Computed values

r²SCAN run on TiBe4 [I4/mmm], (112) surface finished: work function = 4.81 eV
r²SCAN run on Al5CoFe4(110) slab [P4/mmm] finished: work function = 4.60 eV
r²SCAN run on AgHf2N(150) slab [Cmcm] finished: work function = 3.45 eV
r²SCAN run on V3Ta2C4(001) slab [C2/m] finished: work function = 3.59 eV
r²SCAN run on BiPd2Nd5(001) slab [I4/mcm] finished: work function = 3.49 eV
r2SCAN+rVV10 run on ThTaGe2 [Pnma], (010) surface finished: work function = 3.58 eV
r²SCAN run on TiCuAl [Amm2], (010) surface finished: work function = 4.46 eV
r²SCAN run on TlCu4Te3 [P4/mmm], (101) surface finished: work function = 4.48 eV
r²SCAN run on Cu2MgY2(110) slab [P4/mbm] finished: work function = 3.45 eV
r²SCAN run on Mo4W3Nb2(109) slab [I4/mmm] finished: work function = 4.59 eV
r²SCAN run on In3Rh4La2(041) slab [Cmce] finished: work function = 3.46 eV
r²SCAN run on orthorhombic CoMnGe(100) slab finished: work function = 3.95 eV
r²SCAN run on Th5NiBi3 [P63/mcm], (10-10) surface, no spin finished: work function = 3.65 eV
r²SCAN run on Rh4Mn(121) slab [I4/m] finished: work function = 4.88 eV
r²SCAN run on NiTaSi(001) slab [Pnma], non-spin-polarized finished: work function = 4.61 eV
r²SCAN run on Ag3Mg5(112) slab [I4/mcm] finished: work function = 3.67 eV